DFT results

cubic NaNb3O3 in Pm-3m
functional: DFT (r2SCAN)
density: 7.07 g/cm³
energy above competing phases: 278 meV/atom
cohesive energy: 5.89 eV/atom
states at Fermi level: 0.56 per eV per atom